Compound & Case & Functional & Remark & Result \\
\hline
pristine Al(111) & Si atom (in Cl5Si2; bonded to 3 Cl and Si) of reacted Si2Cl6 (split into Cl5Si2 (on Al) and Cl (on Al)), coverage 0.91 per nm² & RPBE ΔSCF on r2SCAN+rVV10 geometries & not checked against measurements; other products may be lower; a charge-transfer final state, so the main line may lie higher & Si 2p3/2 CLS (reference: Si bonded to 3 Cl and Si in Si2Cl6 gas, adsorbate-free surface WF added) -2.77 eV \\
fluorinated ZnO(10-10) surface of wurtzite, 11.9 F per nm² & Si atom (bonded to 3 C and Cl) of intact adsorbed SiMe3Cl, coverage 0.75 per nm² & r2SCAN ΔSCF on r2SCAN+rVV10 geometries & not checked against measurements; the surface is metastable, as it has a lower form; at best metastable, as a reacted form is lower; a bond of the surface opens & Si 2p3/2 photoelectron line shift in binding energy, with Si coordinated to 3 C and one Cl in TMCS vapor set to zero 0.91 eV; initial-state contribution to the Si 2p3/2 core-level binding-energy shift relative to Si bonded to 3 C and Cl in gaseous SiMe3Cl 1.78 eV; final-state contribution to the Si 2p3/2 core-level shift vs. Si bonded to 3 C and Cl in gas-phase SiMe3Cl -0.87 eV \\
amorphous Al2O3 with 7.2 F per nm² & Si atom (bonded to 2 N and 2 C) of intact adsorbed SiMe2(NMe2)2, coverage 0.90 per nm² & HSE06 ΔSCF on r2SCAN+rVV10 geometries & not checked against measurements; one small patch, and a learned potential made the glass; the surface is metastable, as it has a lower form & Si 2p3/2 core-level shift relative to Si bonded to 2 N and 2 C in gas-phase SiMe2(NMe2)2 2.58 eV \\
pristine W(110) & Si atom (bonded to N and 3 C) of intact adsorbed trimethyl(pyrrolidino)silane, coverage 0.88 per nm² & PBEsol ΔSCF on r2SCAN+rVV10 geometries & not checked against measurements; the hole is probably overscreened in this small cell & core-level Si 2p3/2 binding-energy shift (relative to Si bonded to N and 3 C in gaseous SiMe3(NC4H8), after adding the adsorbate-free surface's work function) 0.39 eV \\